Simulation summary

Calculations on InAl₃As₃P (Cm) with DFT (r2SCAN) yield an excess enthalpy over a mechanical mixture of I4̄2m InAl₃P₄ and I4̄2m InAl₃As₄ of 2.984 meV atom⁻¹.